Computed values

Task: estimate the RPBE//rev-vdW-DF2 result for the reaction Ru(EtCp)2* + O* → Ru(EtCp)* + cyclo[C(CH2CH3)(O)CHCHCHCH]* on Ru(10-15) (remark: this method puts whole depositions too far uphill).
Answer: surface reaction energy ΔE, each adsorbate in its own cell -1.09 eV